Calculated properties

Crystal; Space group; System; Method; Remark; Result
ordered Cd0.6Hg0.4S0.8Te0.2; No. 44; +1.5% biaxial strain in the (100) plane; PET-MAD-S 1.6 (machine-learned potential); -; "strain energy E_s 3.004 meV atom⁻¹; mean in-plane normal stress in the tension-positive convention 1.160 GPa"
GaAl2P2N; Imm2; -; PET-OMAD-S (machine-learned potential); -; "Voigt–Reuss–Hill shear modulus 52.46 GPa; aggregate Young's modulus Y (VRH) 134.8 GPa; Poisson's ratio (Hill) 0.285; empirical-model Hv 7.921 GPa; longitudinal acoustic velocity (polycrystalline average) 7.266 km/s; aggregate shear-wave velocity V_S 3.983 km/s"
AlGa2AsSb2; No. 44; -; r2SCAN meta-GGA; -; volume per atom 26.8 Å³/atom
CsYLuF7; Amm2; -; TPSS; doubtful: it includes the strain energy of another functional's geometry; formation energy from the elements -3.89 eV/atom